* Mg5Rh2 intermetallic in Ibam, no. 72: r2SCAN Re εr at 633 nm wavelength -12, ε2 at 633 nm 17